Calculated properties

When HfCoP (P-62m) is calculated with DFT-r2SCAN, the density is 11.01 g/cm³, the mean nearest-neighbor separation is 2.433 Å, the length of lattice vector a is 6.195 Å, the cell parameter along the c axis is 3.656 Å and the mean bond length between the Hf site and its 15 nearest neighbours is 2.870 Å. We ran DFT-PBEsol on ScBiO4 (Cmmm, no. 65) (remark: without LO-TO splitting) and found that its highest optical phonon frequency at Γ is 667 cm^-1. When SrCaWMoO8 (I-4, no. 82) is calculated with DFT-r2SCAN, the formation energy is -2.8 eV per atom. We ran DFT-r2SCAN on NaBeAs (P-6m2) and found that its formation energy is -0.5 eV per atom. When Pb3Ge5 (Pmm2, no. 25) is calculated with DFT-PBEsol, the formation energy is 0.2 eV per atom. We ran DFT-PBEsol on CuIn4AlSe8 (P-42m, no. 111) (remark: without LO-TO splitting) and found that its highest optical phonon frequency at Γ is 358 cm^-1. We ran DFT-HSE06 on MnCo2AuN (P4/mmm, no. 123) (same cell size and shape as MnCo2CuN) (remark: without LO-TO splitting) and found that its highest optical phonon frequency at Γ is 736 cm^-1. When KAlSeTe (I2_12_12_1, no. 24) (same cell size and shape as AgAlSeTe) is calculated with PBEsol+D3, the calculated E_g^dir is 2.286 eV. We ran DFT-PBEsol on MgLu2N (P6_3/mmc, no. 194) and found that its formation energy is -0.9 eV per atom. When TaTe4 (P4/mcc) (+3.38% shear strain between [110] and [001]) is calculated with BEEF-vdW, the strain energy E_s is 1.348 meV/atom and the shear stress τ is 0.432 GPa. When Mg2Pd3Sb (P-3m1) (+2.4% biaxial strain in the (0001) plane) is calculated with HSEsol, the calculated electronic band gap is 0.0 eV. We ran SOGGA on Cu2GeS3 (Imm2, no. 44) (uniaxial [001] strain of +2.4%) and found that its density of states N(E) averaged over approximately E_F ± 0.2 eV is 0.076 states/eV per atom, its strain energy E_s is 1.677 meV/atom and its axial stress under uniaxial loading (tensile positive) is 1.353 GPa. We ran DFT-r2SCAN on HgMg4Se2Te3 (R3m, no. 160) and found that its V/N is 31 A^3/atom. When MgGa4P4S (R3m, no. 160) is calculated with DFT-PBEsol, the calculated E_g^dir is 1.271 eV. We ran DFT-r2SCAN on Cu2PbTe3 (Imm2, no. 44) (same cell size and shape as Cu2SnTe3) and found that its lowest Γ-point phonon frequency excluding acoustic modes (imaginary reported as negative) is 34.73 cm^-1. We ran DFT-HSE06 on ZnTe (P6_422, no. 181) (applied [0001]–[1-100] shear of +6.75%) and found that its calculated E_g^dir is 1.236 eV, its strain energy E_s is 11.19 meV/atom and its shear stress τ is 2.021 GPa. When unstrained ZnTe (F-43m) is measured, the band gap is 2.3 eV (300 K). We ran DFT-PBEsol on NbSe (P6_3/mmc, no. 194) (same cell size and shape as NbS) and found that its lowest Γ-point phonon frequency excluding acoustic modes (imaginary reported as negative) is 187.9 cm^-1. When SrTi2Pt2 (I4/mmm, no. 139) is calculated with MS2, the density of states N(E) averaged over approximately E_F ± 0.2 eV is 0.662 states/eV per atom. When Na3LiB2F10 (C2/m) is calculated with DFT-HSE06, the calculated electronic band gap is 9.1 eV. We ran DFT-PBEsol on Hf2ZrVN2 (Pm, no. 6) (remark: without LO-TO splitting) and found that its highest optical phonon frequency at Γ is 571 cm^-1. When SnSi7 (I-42m, no. 121) is calculated with PBEsol on HSE06 bands + spin-orbit coupling (remark: doubtful), the in-plane (ab) hole mobility at 300 K is 1535 cm2/V·s, the μ_h (∥ c, 300 K) is 1407 cm2/V·s, the average hole mobility in the strained plane at 300 K is 1535 cm2/V·s and the μ_h (300 K, perpendicular to the strained plane) is 1407 cm2/V·s. We ran DFT-r2SCAN on Ga2AlNP2 (Imm2) (at 2 GPa) and found that its length of lattice vector a is 3.597 Å, its lattice parameter b is 3.651 Å, its cell parameter along the c axis is 14.97 Å, its density is 4.093 g/cm³, its mean nearest-neighbor separation is 2.151 Å and its min. P–1NN distance is 2.282 Å. When Tl3OCl (C2/m, no. 12) is calculated with rVV10, the formation energy is -0.8 eV per atom. When SnSiGe2 (Fmm2) (+4.5% biaxial strain in the (010) plane) is calculated with SOGGA, the V/N is 27 A^3/atom. We ran rVV10 on MoGaOBr4 (C2, no. 5) and found that its density is 4.582 g/cm³, its mean nearest-neighbor separation is 2.405 Å, its length of lattice vector a is 12.97 Å, its lattice parameter b is 3.935 Å, its cell parameter along the c axis is 7.471 Å and its ∠(a, c) of the conventional cell is 107.6 °. When LiAg2Si (Fm-3m, no. 225) (same cell size and shape as LiCu2Si) is calculated with PET-OMat-S (machine-learned potential), the lowest Γ-point phonon frequency excluding acoustic modes (imaginary reported as negative) is 181.0 cm^-1. We ran PBEsol+DMFT on V2C (P-31m, no. 162) and found that its maximum long-time d-shell magnetic moment in the paramagnetic phase is 0.097 μB, its largest instantaneous d-electron local moment is 1.790 μB and its quasiparticle mass renormalization is 1.222. We ran DFT-PBEsol on InGaAl3Sb5 (R3m) and found that its V/N is 30 A^3/atom. When In5P2AsSb2 (I-4m2, no. 119) is calculated with PET-MAD-S 1.6 (machine-learned potential), the V/N is 30 A^3/atom. We ran HLE16 on Ra2SrHf2O7 (I4/mmm, no. 139) (same cell size and shape as Ba2SrHf2O7) and found that its calculated electronic band gap is 4.0 eV. When PbGeP2 (I-42d) (on the lattice of CdGeP2) is calculated with DFT-r2SCAN, the density of states N(E) averaged over approximately E_F ± 0.2 eV is 0.266 states/eV per atom. When GaB4As4Sb (Imm2) is calculated with PET-MAD-S 1.6 (machine-learned potential), the Hill shear modulus is 88.94 GPa, the Young's modulus E in the Hill approximation is 209.8 GPa, the polycrystalline Poisson's ratio ν (Hill average) is 0.179, the hardness (Vickers, empirical estimate) is 13.43 GPa, the longitudinal wave velocity of the polycrystalline aggregate is 6.437 km s⁻¹ and the isotropic aggregate V_S is 4.023 km s⁻¹.